First-principles data

Task: estimate the r²SCAN+U+rVV10 result for KYVBr6 (space group P-31c).
Answer: EFG V<sub>zz</sub> (V) -0.157 ×10²¹ V/m², η<sub>Q</sub>(V) 0.00, magnitude of e²qQ/h at the V site 0.197 MHz, highest ν<sub>NQR</sub>(V) 0.042 MHz, EFG V<sub>zz</sub> (Br) -11.7 ×10²¹ V/m² and η<sub>Q</sub>(Br) 0.47

Q: What does r²SCAN+U give for CrMnLaSr<sub>3</sub>O<sub>8</sub> (space group Amm2)?
A: The average Bader volume of Sr is 15.8 Å^3, the average Bader volume of La is 18.1 Å^3, the average Bader volume of Mn is 6.5 Å^3, the average Bader volume of Cr is 7.4 Å^3 and the average Bader volume of O is 12.9 Å^3.

Task: estimate the r2SCAN result for Mn<sub>2</sub>B<sub>3</sub> (space group Cmcm).
Answer: B–B nearest-neighbor distance 1.74 Å and NN Mn–B separation 2.16 Å

Q: What does r2SCAN give for Al<sub>3</sub>Au<sub>7</sub>Ca<sub>2</sub> (space group P2/m)?
A: The Im ε<sub>inter</sub> at ħω = 0.5 eV is 107, the Im ε<sub>inter</sub> at ħω = 0.75 eV is 62, the Im ε<sub>inter</sub> at ħω = 1 eV is 33, the Im ε<sub>inter</sub> at ħω = 1.25 eV is 22, the Im ε<sub>inter</sub> at ħω = 1.5 eV is 15 and the Im ε<sub>inter</sub> at ħω = 2 eV is 8.1.

Task: estimate the r2SCAN result for ScTi2N3 (space group Immm).
Answer: C<sub>11</sub> 518 GPa, C<sub>12</sub> 129 GPa, C<sub>13</sub> 157 GPa, C<sub>22</sub> 538 GPa, C<sub>23</sub> 127 GPa and C<sub>33</sub> 518 GPa

Q: What does HSE06 give for Ta<sub>11</sub>Co<sub>2</sub>Se<sub>8</sub> (space group Pnnm)?
A: The calculated energy gap is 0.00 eV.

Q: What does HSE06 give for PbHgEu (space group P6<sub>3</sub>mc)?
A: The calculated energy gap is 0.00 eV.

Q: What does r²SCAN+rVV10 give for the 121Sb Mössbauer spectrum of BiLaSb (space group Cmce)?
A: The Sb isomer shift relative to InSb is 0.17 mm/s, the Sb quadrupole coupling constant is -16.81 mm/s, the EFG V<sub>zz</sub> (Sb) is 38.3 ×10²¹ V/m² and the η<sub>Q</sub>(Sb) is 0.02.